Computed values

r2SCAN+D3(BJ) run on AuAlS2 (Ibam) finished: hole effective mass (harmonic mean over directions) = 0.298 m0, isotropic shear modulus μ (Hill approximation) = 18.60 GPa, Young's modulus (Voigt–Reuss–Hill average) = 46.73 GPa, Poisson's ratio (Hill) = 0.256
DFT-r2SCAN run on Fe3Co3PdNi9 (Pm), Pt substituting for Co (next to 1 Co, 2 Fe, 7 Ni and 2 Pd), 1 in 6 finished: DOS near EF (about ±0.4 eV) = 0.797 states/eV per atom, spin polarisation near the Fermi level = -66.40 %, total spin moment ms of the cell = 40.97 Bohr magnetons, maximum atom-resolved spin moment = 3.144 Bohr magnetons
r2SCAN+D3(BJ) run on Ag2CuAlSn (Fmm2) (remark: doubtful: the cell and its end members may not have kept one structure) finished: formation energy referenced to the I4/mmm phases of Ag2CuSn2 and Ag2CuAl2 = 67.28 meV/atom
DFT-HSE06 run on Sr2LuNbO6 (P21/c), neutral Lu vacancy, 40-atom cell, from the pure elements (remark: doubtful: it includes the strain energy of another functional's geometry) finished: E_f = 14.46 eV
optB88-vdW run on Bi1 In1 Pt5 (P4/mmm, No. 123), Sn_{Bi} defect, 1 of 4 replaced finished: DOS near EF (about ±0.4 eV) = 0.403 states/eV per atom
DFT-r2SCAN run on Co4 Ga3 Hf1 (P4/mmm, No. 123), Sc_{Hf} defect, 1 of 4 replaced finished: a-axis length = 4.054 Å, cell length c = 6.006 Å, ⟨d⟩ from the doped site to its 14 NNs = 2.720 Å, relative change in volume per atom = -0.280 %
DFT (LDA) run on Ga3 Y1 (Pm-3m, No. 221), Vac_{Ga}⁰ defect, calculated in a cell of 32 atoms (remark: doubtful) finished: DOS near EF (about ±0.4 eV) = 0.403 states/eV per atom
DFT-r2SCAN run on Ca2AgGaSe4 (I-42m) finished: hole effective mass (harmonic mean over directions) = 2.135 m0, isotropic shear modulus μ (Hill approximation) = 5.51 GPa, Young's modulus (Voigt–Reuss–Hill average) = 15.84 GPa, C11 = 46.97 GPa, C12 = 39.23 GPa, C13 = 38.68 GPa
MS-PBEl run on Hf4 N2 Zn1 (P2_1/m, No. 11), N_{i}⁰ defect, 28-atom supercell, referenced to the pure elements (remark: doubtful: it includes the strain energy of another functional's geometry) finished: E_f = -1.13 eV
DFT-r2SCAN run on Al6 C3 N2 (R-3m, No. 166), In_{Al} defect (next to 1 N), In doping level: 4.17% finished: a-axis length = 3.269 Å, cell length c = 40.59 Å, ⟨dNN⟩ at the dopant site = 2.019 Å, relative change in volume per atom = 1.655 %
DFT-r2SCAN run on Ag1 Ba1 Bi1 (P6_3/mmc, No. 194), Cs_{Ba} defect, 1 of 8 replaced finished: a-axis length = 4.959 Å, cell length c = 9.625 Å, ⟨d⟩ from the doped site to its 12 NNs = 3.798 Å, relative change in volume per atom = 2.153 %
r2SCAN+D3(BJ)-ATM run on Al2 Ga1 N4 Y1 (Pm, No. 6), Vac_{N}⁰ defect (next to 1 Al, 2 Ga and 1 Y), 32-atom supercell, referenced to the pure elements finished: E_f = 3.27 eV
DFT-HSE06 run on As7 Ga8 P1 (P2, No. 3), Al_{Ga} defect (site 3 of 4), 1 of 16 replaced (remark: doubtful: it includes the strain energy of another functional's geometry) finished: energy of substitution = -0.34 eV
OFR2 run on Al1 N1 Si1 Ti1 (P6_3mc, No. 186) (remark: doubtful: it includes the strain energy of another functional's geometry) finished: E_f = -0.44 eV atom⁻¹
DFT-HSE06 run on tin(II) monofluorophosphate (P2_1/c, No. 14), ultrathin sheet, 2-layer-thick film finished: calculated Eg = 4.73 eV
r2SCAN+rVV10 run on As2OS2 (C2/m) finished: me* = 0.47 m0